Simulation summary

Compound	Case	Functional	Atomic-sphere magnetic moment of the SiF$_2$ group at t = 13.3 fs [μ_B]	Atomic-sphere magnetic moment of the SiF$_2$ group at t = 28.3 fs [μ_B]	Atomic-sphere magnetic moment of the SiF$_2$ group at t = 47.8 fs [μ_B]	Atomic-sphere magnetic moment of the SiF$_2$ group at t = 89.8 fs [μ_B]	Atomic-sphere magnetic moment of the SiF$_2$ group at t = 269.8 fs [μ_B]	Atomic-sphere magnetic moment of the SiF$_2$ group at t = 383.8 fs [μ_B]
Si0.5Ge0.5(100)-(2×1), with one H on each dimer atom, then modified (H replaced by F: 4.9 per nm²)	recoil ejection of SiF2 from the surface, kick along the outward normal to the group SiF2 as a whole, which has 2 Si-Si bonds to the surface and whose Si lies 3.01 Å below the highest atom, 1.22 nm² cell at 0 K, one trajectory after a recoil of 5.502 eV	r2SCAN molecular dynamics	0.00	0.00	0.00	0.00	0.00	0.00